DFT results

dissociation of adsorbed SiHCH2CHCH2 into adsorbed SiCH2CHCH2 and an adsorbed H atom on Si-terminated PtSi(011) (axes b < a < c)
functional: RPBE//rev-vdW-DF2
remark: not checked against measurements
surface reaction energy ΔE, each adsorbate in its own cell: -0.38 eV

elementary step MoO(NH3)Cl3* → MoO(NH3)Cl2* + Cl* on β-Mo2N(001) (Mo/N termination)
functional: rev-vdW-DF2
remark: this method puts whole depositions too far uphill
surface reaction energy ΔE, each adsorbate in its own cell: 0.11 eV

dissociation of adsorbed SiCl2F2 into adsorbed SiCl2F and adsorbed F on the Ru/Si-terminated (110) surface of CsCl-type RuSi
functional: optB88-vdW//rev-vdW-DF2
remark: not checked against measurements
surface reaction energy ΔE, each adsorbate in its own cell: -0.64 eV

bare molybdenum(110), reaction MoOCl4 → MoCl4* + O* at a full inhibitor layer of butanal (bound by butanal → C4H7O* + ½ H2; 5.9 per nm²), surface cell area 1.54 nm²
functional: r2SCAN+rVV10
remark: not checked against measurements; a product has no bond to the surface, and might desorb
reaction energy to the adsorbed products, relative to the separated reactants: -1.98 eV

otherwise clean Si(001)-2×1 with one C atom in the nearest like top site not bonded to the site, reaction SiH2Cl* → SiH2* + Cl* (decomposition of an adsorbed fragment; the group's Cl moves to a surface Si atom that is three or more bonds from its site, and its Si atom bonds to a surface Si atom that is two bonds from its site) at the two atoms of one dimer (Si-SiH2Cl and Si-Cl), 2.36 nm² supercell
functional: rev-vdW-DF2//r2SCAN+rVV10
remark: not checked against measurements
reaction energy to the product at the most stable site found: -0.72 eV

adsorbed SiH4 + adsorbed F → adsorbed SiH3 + adsorbed HF on Si-terminated TaSi2(10-12)
functional: optB88-vdW//rev-vdW-DF2
remark: not checked against measurements
surface reaction energy ΔE, each adsorbate in its own cell: 0.87 eV

Ir(acac)2(ad) + H(ad) → Ir(acac)(ad) + acacH(ad) on the (211) face of iridium, Hacac: acetylacetone (enol), acac: acetylacetonate
functional: r2SCAN+rVV10//rev-vdW-DF2
remark: this method puts whole depositions too far uphill
surface reaction energy ΔE, each adsorbate in its own cell: 0.22 eV

amorphous Ta2O5 with 4.7 OH per 100 Å² of surface, reaction MoOCl4 → MoOCl3* + Cl* (with one of the surface's O pulled off it and onto the Mo), surface cell area 1.27 nm²
functional: optB88-vdW//r2SCAN+rVV10
remark: not checked against measurements; one patch of a glass that a learned potential made; other bonds change too; the slab has a lower form
reaction energy to the adsorbed products, relative to the separated reactants: -1.80 eV

bare copper(111), reaction Ru(tmm)(CO)3 → Ru(tmm)(CO)2* + CO* (Ru(tmm)(CO)3 = tricarbonyl(trimethylenemethane)ruthenium) at a full inhibitor layer of 2,2,6,6-tetramethyl-3,5-heptanedione (enol) (bound by Hthd → C11H19O2* + ½ H2; 1.3 per nm²), surface cell area 1.48 nm²
functional: rev-vdW-DF2//r2SCAN+rVV10
remark: not checked against measurements; the inhibitors move aside, over an unknown barrier
reaction energy to the adsorbed products, relative to the separated reactants: -0.24 eV

the reaction CHCHCCHCHO* → CCHCCHCHO* + H* on Ru(0001)
functional: rev-vdW-DF2
remark: not checked against measurements
surface reaction energy ΔE, each adsorbate in its own cell: -0.24 eV

bare W(110), reaction [C4H10O3P]H* + HfCp(NMe2)3 → [C4H10O3P]Hf(C5H5)(NMe2)2* + HNMe2 (HfCp(NMe2)3 = (cyclopentadienyl)tris(dimethylamido)hafnium) at a full inhibitor layer of butylphosphonic acid (bound by BuPO3H2 → PC4H10O3* + ½ H2; 5.4 per nm²), less one molecule per cell,, 1.48 nm² cell
functional: r2SCAN+rVV10
remark: not checked against measurements; a product has no bond to the surface, and might desorb; the reference layer relaxed to a lower form; the separated products may be too high
reaction energy from the separated reactants to the separated products: 0.41 eV

reaction dmap* → CH3N(CH3)CH2C(CH3)O* + H* on Al-terminated θ-CuAl2(001), dmap: 1-dimethylamino-2-propoxide
functional: optB88-vdW//rev-vdW-DF2
remark: not checked against measurements
surface reaction energy ΔE, each adsorbate in its own cell: 0.25 eV

*HCN → *CN + *H on the Co/Si-terminated CoSi(100) facet
functional: optB88-vdW//rev-vdW-DF2
remark: not checked against measurements
surface reaction energy ΔE, each adsorbate in its own cell: 0.11 eV

reaction Al(acac)(CH3)2* → Al(acac)(CH3)* + CH3* on Co(0001), acac: acetylacetonate
functional: rev-vdW-DF2
remark: this method puts whole depositions too far uphill
surface reaction energy ΔE, each adsorbate in its own cell: -0.63 eV

surface reaction SiCl3* → SiCl2* + Cl* on the Ni-terminated δ-Ni2Si(100) surface (axes b < a < c)
functional: optB88-vdW//rev-vdW-DF2
remark: not checked against measurements
surface reaction energy ΔE, each adsorbate in its own cell: -0.08 eV

Y2O3 with an amorphous structure, reaction Y-O + H2O → Y-OH + H-O of one molecule with one Y-O bond, at one 2.18 Å bond picked as typical, with the attacked Y bonded to 6 O, and the leaving O to 5 Y at angles of 85°, 103°, 118° and 150° to the bond
functional: rev-vdW-DF2 on r2SCAN+rVV10 geometries
remark: the same calculation in r2SCAN+rVV10 missed its lab check on reaction energies; a learned potential made the glass; other bonds change too; the search is unsure in glasses with a metal; the molecule falls apart with no barrier; the attacked bond doesn't fully break
energy of reaction from the separated gas molecule and glass, negative when energetically favored: -1.19 eV

H-covered silicon (001) surface with 2×1 periodicity, apart from the reaction site, containing one subsurface P atom just under the reaction site, reaction Cl* + H* → HCl(g) (recombinative desorption) at the two atoms of one dimer (Si-Cl and Si-H), 2.36 nm² supercell
functional: HSE06-D3(BJ)//r2SCAN+rVV10
remark: not checked against measurements; its electronic state is in doubt
energy of reaction to the separated products: 2.12 eV
reaction energy with products still adsorbed: 1.90 eV

dehydrated amorphous SiO2 with 1.4 free OH groups per nm² and strained, exposed Si atoms, reaction O-H* + SnCl4 → O-SnCl3* + HCl, surface cell area 1.45 nm²
functional: HSE06-D3(BJ)//r2SCAN+rVV10
remark: not checked against measurements; one patch of a glass that a learned potential made; the slab has a lower form
reaction energy to the adsorbed products, relative to the separated reactants: -0.28 eV
reaction energy from the separated reactants to the separated products: 0.05 eV
reaction energy for desorption of the gaseous product: 0.33 eV

reaction Ni(dmap)* → Ni* + dmap* on Ni(111), dmap: 1-dimethylamino-2-propoxide
functional: optB88-vdW//rev-vdW-DF2
remark: this method puts whole depositions too far uphill
surface reaction energy ΔE, each adsorbate in its own cell: 0.31 eV

amorphous Si3N4 with 4.3 NH2 and 4.3 NH per nm², reaction [C2H3O2]* + Ru(PhEt)(Et-chd) → [C2H3O2]Ru(PhEt)* + Et-chd (Ru(PhEt)(Et-chd) = (1-ethyl-1,4-cyclohexadiene)(ethylbenzene)ruthenium) at a full inhibitor layer of acetic acid (bound by AcOH + NH2* → C2H3O2* + NH3; 4.3 per nm²), 1.16 nm² cell
functional: rev-vdW-DF2//r2SCAN+rVV10
remark: not checked against measurements; its edge-sharing tetrahedra may be unusually reactive; one patch of a glass that a learned potential made; the slab has a lower form
reaction energy from the separated reactants to the separated products: 1.96 eV

dissociation of adsorbed TiI into adsorbed Ti and adsorbed I on N/Ti-terminated TiN(100)
functional: rev-vdW-DF2
remark: this method puts whole depositions too far uphill
surface reaction energy ΔE, each adsorbate in its own cell: 0.89 eV

decomposition of the BN adsorbate to B and N adatoms on silicon-terminated CoSi2(111)
functional: rev-vdW-DF2
remark: not checked against measurements; the surface itself rearranges
surface reaction energy ΔE, each adsorbate in its own cell: 1.51 eV

reaction W(C6H6)* → W(cyclo[CCHCHCHCHCH])* + H* on Si-terminated tetragonal WSi2(112)
functional: r2SCAN+rVV10//rev-vdW-DF2
remark: this method puts whole depositions too far uphill
surface reaction energy ΔE, each adsorbate in its own cell: -0.38 eV

CHNH* → CNH* + H* on Si-terminated TiSi(210) (b < c < a)
functional: RPBE//rev-vdW-DF2
remark: not checked against measurements
surface reaction energy ΔE, each adsorbate in its own cell: 0.55 eV